DFT results

Crystal	Symmetry	Case	Functional	Remark	Mean distance from the doped site to its 6 nearest neighbours [Å]
Ca3UO6	R-3	Cu substituting for Ca, 1 in 12	PBEsol	doubtful: the result may have an error that comes from the set-up or the analysis	2.344
Sr2ZrGeO6	Fm-3m	In substituting for Ge, 1 in 4	r²SCAN	doubtful: the cell's symmetry or starting geometry may have kept it from a lower structure	2.039